## amorphous InGaZnO4 with a low mass density of 4.75 g cm⁻³, In atom (with a share of the trapped electrons; neighbours O at 2.14, 2.18, 2.29 and 2.54 Å; nearest metal In at 2.86 Å; 1.94 Å from the defect) at an O vacancy (charge 0; the missing O was bonded to 3 In; nearest metals In at 1.9 Å, In at 2.1 Å, In at 2.4 Å, Ga at 3.3 Å and Ga at 3.6 Å)
LAK ΔSCF on r²SCAN geometries results
remark: not checked against measurements; a learned potential made the glass
core-electron binding energy shift ΔCEBE of In 3d from the In mean in the defect-free film: 0.38 eV